First-principles data

Calculations on ordered In₀.₅Ga₀.₅As₀.₅P₀.₅ (No. 9) with WC (remark: doubtful: it includes the strain energy of another functional's geometry) yield a mixing enthalpy with respect to I4̄2d InGaP₂ and I4̄2d InGaAs₂ of 3.080 meV per atom.